With r2SCAN, we obtain for Na on W's site in WN (space group Pm-3m) a partial charge on sodium from Bader analysis of 0.79 e, a local magnetic moment on Na of 0 Bohr magnetons, a relaxation volume of 2.5 Å^3 and a nearest Na–N separation of 2.15 Å.
Calculations on amorphous Ru80P20 with one added Na atom (initial guess: largest voids, structure relaxed, mean across sites) with r2SCAN (remark: a learned potential made the glass) yield a q_Bader(Na) at the lowest-barrier saddle point of 0.75 e, a V_B(Na) at the TS of the lowest-E_a hop of 6.5 Å^3, a magnetic moment of Na at the saddle point of the lowest-barrier hop of 0 Bohr magnetons and a distance from Na to its nearest atom at the easiest hop's saddle of 2.43 Å.